First-principles data

When chalcopyrite ZnSiAs2 in I-42d (temperature: 300) is calculated with DFT-HSE06, the lattice thermal conductivity along the most conductive direction at 300 K from the Boltzmann transport equation with HSE06 is 21.24 W/(m·K), the Tr(κL)/3 of the isotope-pure crystal at 300 K from the phonon Boltzmann equation with HSE06 is 21.85 W/(m·K), the 4ph share of the total scattering rate of heat-carrying phonons at 300 K (HSE06 phonon BTE) is 9.1 %, the phonon mean free path at which the normalized cumulative κL reaches 0.5 (BTE with HSE06, T = 300 K) is 271.6 nm, the HSE06 lattice thermal conductivity in the a direction at 300 K from the phonon BTE is 21.24 W/(m·K) and the κL along b at 300 K (BTE, HSE06) is 21.24 W/(m·K). As measured, it has a thermal conductivity of 14 W/(m K) (298 K).